We ran r2SCAN+U fit to orders on Sr2CrO4Cl (Pbcm) and found that its magnon bandwidth by the fit to orders is 3 meV, its Curie-Weiss temperature by the fit to orders is 3 K and its spin-wave stiffness by the fit to orders is 10 meV Å².
When BeP2 (I41/amd) is calculated with GGA-PBE, the energy of formation is -0.30 eV per atom.
We ran r²SCAN on ZnB2O4 (I-42d) and found that its volume is 9.1 Å³ per atom.
When Rb2ReI6 (I4/m) is calculated with r2SCAN+rVV10, the density is 5.22 g/cm³, the energy above competing phases is -26 meV/atom and the cohesive energy is 2.87 eV/atom.
We ran GGA-PBE on Cs2Pt2CrS4 (Cmcm) and found that its energy of formation is -0.78 eV per atom.
We ran DD-r2SCANH with spin-orbit coupling on HfSeS (P21/m) and found that its calculated band gap is 1.52 eV.
When Ca2AlOsO6 (P21/c) is calculated with r²SCAN, the volume is 10.8 Å³ per atom.
When CaFeCrO4 (Pnma) is calculated with r2SCAN+U, the largest atomic moment is 3.96 μB, the magnetisation is 0.32 T and the lead of parallel spins over the best other order is -47 meV per magnetic atom.